Crystal & Case & Functional & Remark & lg(r$_f$ / s⁻¹) per site, reverse reaction excluded, T = 250 °C \\
\hline
a-InGaZnO$_4$ slab with 6.9 surface OH per nm² & reaction MoO2Cl2 → MoO2Cl* + Cl*, 1.16 nm² cell, gas at 10 Pa & transition-state theory on r2SCAN+rVV10 & this method missed its lab check on sticking probabilities; no saddle was found; one patch of a glass that a learned potential made; the adsorbed molecule has a nearly broken bond; the slab has a lower form & 4.2 \\
Cu2O(100) with 5.6 bridging OH per nm² (a model of copper's native oxide) & reaction Mo(C6H6)2 → C12H11Mo* + H* (by C-H scission), 1.43 nm² cell, gas at 10 Pa & transition-state theory on r2SCAN+rVV10 & this method missed its lab check on sticking probabilities; a lower path may exist; a structure isn't fully relaxed & -5.4 \\